crystal & space group & theory & remark & formation energy [eV/atom] & expt. \\
\hline
AgCoCaSi2 & #119 & DFT (PBEsol) & - & -0.36 & - \\
Hf4CN & #109 & DFT (LDA) & doubtful: it includes the strain energy of another functional's geometry & -1.18 & - \\
PdCoRuV & #47 & DFT (r2SCAN) & - & -0.04 & - \\
Ir2RuNb & #123 & RPA@PBEsol & doubtful: it includes the strain energy of another functional's geometry & -0.52 & - \\
Sr2MgIn3 & Cm & DFT (PBEsol) & - & -0.43 & - \\
Al2O & #141 & DFT (LDA) & doubtful: it includes the strain energy of another functional's geometry & -1.36 & - \\
Pt3SSe5 & #157 & MACE-MPA-0+D3(BJ) (machine-learned potential) & doubtful: it relaxed to a cell whose proportions differ from the given one's by over 8% & -0.40 & - \\
Mg2TiO4 & Imma & DFT (PBEsol) & - & -2.94 & Mg2TiO4 (Fd-3m): formation enthalpy = -2164 kJ/mol, or -3.2046 eV/atom (298 K) \\
Sn3AlY12 & #123 & BEEF-vdW & - & -0.35 & - \\
HgLiCsTe2 & #119 & PET-MAD-S 1.6 (machine-learned potential) & - & -0.93 & - \\
W2V2STe7 & P3m1 & r²SCAN+D3(BJ) & - & -0.32 & - \\
Sn5C2Ge3 & #160 & DFT (r2SCAN) & - & 0.56 & - \\
HfPt & Pmma & DFT (PBEsol) & - & -1.01 & HfPt (phase not stated): formation enthalpy = -226.7 kJ/mol (crystal structure not reported) \\
Mo2SnSi & R3m & DFT (PBEsol) & - & 0.15 & - \\
V4S2Te3Se3 & #6 & hybrid DFT (HSE06) & doubtful: it includes the strain energy of another functional's geometry & -0.75 & - \\
Y2CaO4 & #227 & DFT (LDA) & - & -3.76 & - \\
Mn4GaIn & Cmmm & SevenNet-l3i5 (machine-learned potential) & doubtful: it relaxed to a cell whose proportions differ from the given one's by over 8% & 0.05 & - \\
Cd7S2Se2Te3 & #166 & DFT (PBEsol) & - & -0.37 & - \\
CdHg4Se2Te3 & #160 & rSCAN & doubtful: it includes the strain energy of another functional's geometry & -0.29 & - \\
Ga5In3As7Sb & #6 & mBEEF & doubtful: it includes the strain energy of another functional's geometry & -0.31 & - \\
CF2O3S2 & P3121 & HSE06+D3(BJ) & doubtful: it includes the strain energy of another functional's geometry & -0.97 & - \\
HgV & #166 & SCAN+rVV10 & not the ground state; doubtful: it relaxed to a cell whose proportions differ from the given one's by over 8% & 0.27 & - \\
Ti4N3 & #65 & DFT (r2SCAN) & - & -1.78 & - \\
CuAg7 & #47 & DFT (LDA) & doubtful: it includes the strain energy of another functional's geometry & 0.08 & - \\
Y4SnS7 & #164 & PET-OMat-S (machine-learned potential) & doubtful: it includes the strain energy of another functional's geometry & -1.75 & - \\
Ga2In2N2AsSb & #5 & r²SCAN+rVV10 & doubtful: it includes the strain energy of another functional's geometry & -0.15 & - \\
CsK5Sb2 & P3m1 & SCAN+rVV10 & - & -0.49 & - \\
Ta3Sn & Pm-3n & r²SCAN+SOC & - & -0.09 & - \\
Al5GaNi6 & #65 & DFT (PBEsol) & - & -0.63 & - \\
Sn2Pt4MgSr & #166 & rSCAN & doubtful: it includes the strain energy of another functional's geometry & -0.73 & - \\
AgAuHf & #107 & TM & - & -0.29 & - \\
ZrSeTe & #156 & rev-vdW-DF2 & - & -1.13 & - \\